We ran r2SCAN+rVV10 on hexafluoroacetylacetone (enol) adsorbed on bare α-quartz SiO2(0001), closed by siloxane bridges (coverage 0.70 per nm², intact) and found that its closest-contact distance between adsorbate F and surface Si atoms not bonded to each other is 3.24 Å. When the HF + chlorinated monoclinic HfO$_{2}$($\bar{1}$11) system with 2.3 terminal and 6.9 bridging Cl per nm² (coverage 0.76 per nm², intact) is calculated with rev-vdW-DF2//r2SCAN+rVV10 (remark: not checked against measurements; at best metastable, as a reacted form is lower in r2SCAN+rVV10), the adsorption energy, negative when adsorption is favourable is -0.32 eV. We ran rev-vdW-DF2 on the formation of Mo(NH)Br* and H* from Mo(NH$_{2}$)Br* on the Mo/N-terminated β-Mo$_{2}$N(001) slab (remark: this method puts whole depositions too far uphill; the program warned about an electronic state) and found that its ΔE$_{r}$ (each adsorbed species calculated separately) is -0.10 eV. When the gas-phase dissociative electron attachment e⁻ + SnMe(NMe2) → Sn(NMe2) + CH3⁻ is calculated with CCSD(T)//ωB97X-D3(BJ) (remark: not checked against measurements), the thermodynamic threshold (T = 0 K) is 2.41 eV. We ran dielectric-dependent range-separated hybrid r2SCAN on an adatom of Ti on free-standing monolayer 1T-ZrS2 (remark: such values missed their lab check) and found that its (2+/+) defect level above the top of the valence band is 1.41 eV, its (2+/+) defect level below the bottom of the conduction band is 1.45 eV, its absolute (+2/+1) transition level (vacuum level = 0) is -6.09 eV, its (+/0) defect level above the top of the valence band is 2.02 eV, its (+/0) defect level below the bottom of the conduction band is 0.84 eV and its absolute (+1/0) transition level (vacuum level = 0) is -5.49 eV. We ran RPBE + defect scattering theory on a W substitutional ($\mathrm{W_{Ta}}$) in Ta (Im$\bar{3}$m) and found that its dρ_0/dc (c → 0) is 0.570 μΩ cm per at.%. We ran r2SCAN meta-GGA on a free-standing 0.63 nm thick (100) film of W (Im$\bar{3}$m) (4 atomic layers, 300 K, current along [001], by projection on atomic spheres) (remark: magnetic here, unlike the bulk, perhaps spuriously; functionals differ widely on its moments) and found that its proportion of the total ballistic conductance G$_{bal}$ in atomic plane 1, counting from the top is 36.6 % and its proportion of the total ballistic conductance G$_{bal}$ in atomic plane 2, counting from the top is 13.4 %. We ran HSE06-D3(BJ) on r2SCAN+rVV10 geometries on the ZrSe$_{2}$/ZrSe$_{2}$ bilayer in AbC CbA registry with the top layer rotated in plane by 180° (at +2% biaxial strain, sites lettered from the bottom, anions in capitals) (remark: not checked against measurements; sensitive to the layer spacing, which this method didn't relax) and found that its stacking energy with respect to AbC AcB is 117.86 meV per unit cell. When a C atom (bonded to N and 3 C) of intact adsorbed tBuNH2 on bare NiAl(110) (coverage 1.08 per nm²) is calculated with RPBE ΔSCF on r2SCAN+rVV10 geometries (remark: its lab check passed, but had no case like this; the hole is probably overscreened in this small cell), the C 1s binding energy (referenced to the Fermi level, calibrated to one measured line) is 286.72 eV. We ran RPBE on a 2-atom Sn cluster on Co(0001) (lowest flat-lying form) and found that its minimum Sn–Sn distance within the cluster is 3.18 Å, its distance to the nearest surface Co atom is 2.62 Å, its net Bader charge of the cluster is 0.52 e, its net Hirshfeld spin moment of the cluster is 0.4 μB and its cluster–support adhesion energy, E$_{adh}$ (gas-phase cluster fixed in the adsorbed geometry as reference, positive for binding) is 4.91 eV. We ran transition-state theory on optB88-vdW//r2SCAN+rVV10 on triisobutylaluminium adsorbed on clean Mo(110) (1.54 nm² cell) (remark: not checked against measurements) and found that its Arrhenius activation energy of molecular desorption at 250 °C is 2.63 eV, its log10 of the molecular desorption rate constant in s⁻¹ at 150 °C is -10.6, its log10 of the molecular desorption rate constant in s⁻¹ at 250 °C is -4.6, its log10 of the molecular desorption rate constant in s⁻¹ at 350 °C is -0.5 and its log10 of the molecular desorption rate constant in s⁻¹ at 450 °C is 2.4. We ran RPBE//rev-vdW-DF2 on the surface reaction ZnF(ads) + H(ads) → Zn(ads) + HF(ads) on Ru(0001) (remark: this method puts whole depositions too far uphill) and found that its ΔE$_{r}$ (each adsorbed species calculated separately) is 1.03 eV. When an O vacancy (charge 0; 5.7 Å into the orthorhombic Hf0.5Zr0.5O2 from the interface; nearest its centre are Hf at 2.0 Å, Zr at 2.1 Å and Hf at 2.1 Å) in a stack of orthorhombic Hf0.5Zr0.5O2(100) on amorphous SiO2 is calculated with PBEsol on HSE06 geometries (remark: atoms' shifts narrowly missed their lab check; one small model of the interface; the alloy is an ordered stand-in), the defect-induced initial-state ΔE$_{B}$(O 1s) for one atom at a distance of 3.4 Å from the defect center is 0.00 eV, the defect-induced initial-state ΔE$_{B}$(Zr 3d) for one atom at a distance of 3.5 Å from the defect center is -0.06 eV and the defect-induced initial-state ΔE$_{B}$(O 1s) for one atom at a distance of 3.6 Å from the defect center is 0.01 eV. When an In atom (neighbours O at 2.05, 2.08, 2.15, 2.17 and 2.25 Å; nearest metal Ga at 3.01 Å; 2.56 Å from the defect) at interstitial H (charge +1; as a hydroxyl; nearest metals In at 2.5 Å, In at 2.6 Å, Ga at 2.6 Å, In at 2.6 Å and In at 2.7 Å) in amorphous In-Ga oxide (In:Ga = 2:1) is calculated with HSE06 ΔSCF on r2SCAN geometries (remark: not checked against measurements; a learned potential made the glass; without the cell's charged background, about 0.2 eV higher per unit of positive charge), the In 3d core-level binding energy shift relative to the In average in the defect-free film is 0.36 eV. We ran HISS on an O vacancy near the interface of SiO$_{2}$ on a Si$_{0.5}$Ge$_{0.5}$(001) layer strained to the Si lattice (0.3 Å into the Si0.5Ge0.5 from interface 1, at a site bonded to 2 Si, Fermi level at the VBM of Si0.5Ge0.5, against O2 molecules) (remark: one site in one model; not checked against measurements) and found that its formation energy (q = 0) is 5.42 eV. When randomly placed interstitial H atoms in NiSi2 (Fm-3m) (2.9 per 100 lattice sites) is calculated with DFT (PBEsol), the typical H–H nearest-neighbor distance is 4.38 Å, the typical nearest-neighbor distance from H to Ni is 2.71 Å, the typical nearest-neighbor distance from H to Si is 2.21 Å, the typical Ni–Ni nearest-neighbor distance is 3.77 Å, the typical nearest-neighbor distance from Ni to Si is 2.32 Å and the typical Si–Si nearest-neighbor distance is 2.67 Å.